Calculated properties

A surface Zn atom (bonded to 3 O, and to O of the adsorbate; 1.6 Å below the adsorbate-free surface's top heavy atom) beside intact adsorbed W(CO)6 on clean amorphous InGaZnO4 surface (adsorbed at a surface density of 0.86 × 10¹⁴ per cm²) was studied in r²SCAN on r²SCAN+rVV10 geometries (remark: one small patch, and a learned potential made the glass; a bond of the surface opens), where its Q_Bader of Zn (ground state) equals 1.34 e and its atoms-in-molecules (AIM) charge on Zn with the core vacancy present and its charge counted equals 1.94 e. A surface Zn atom (bonded to 2 F and O, and to Cl of the adsorbate; 1.4 Å below the adsorbate-free surface's top heavy atom) beside reacted HfCl4 (split into Cl3Hf (on F, O and Zn) and Cl (on Zn)) on fluorinated wurtzite ZnO(10-10), with 11.9 F per nm² (adsorbed at a surface density of 0.75 × 10¹⁴ per cm²) was studied in r²SCAN on r²SCAN+rVV10 geometries (remark: the surface is metastable, as it has a lower form; other products may be lower), where its Q_Bader of Zn (ground state) equals 1.38 e and its atoms-in-molecules (AIM) charge on Zn with the core vacancy present and its charge counted equals 1.97 e.